DFT results

PBEsol gives AlPS2Se2 [P1] a lowest optical phonon frequency at Γ (imaginary shown as negative) of 69.71 cm^-1, a mean high-frequency relative permittivity of 6.334 and an orientationally averaged refractive index in the long-wavelength limit of 2.517. r²SCAN gives BiIn4Sb3 [P-43m] (+1.5% equibiaxial strain in (001)) a mean atomic volume of 36.5 Å^3/atom. r²SCAN predicts that sodium cadmium phosphate (NaCdPO4) [I-4] (+1.5% equibiaxial strain in (100)) has a lowest optical phonon frequency at Γ (imaginary shown as negative) of 103.1 cm^-1, a mean high-frequency relative permittivity of 2.446 and an orientationally averaged refractive index in the long-wavelength limit of 1.564. PET-OMat-S (machine-learned potential) gives AlGa5Ni2Ru4 [I4mm] a bulk modulus of 175 GPa.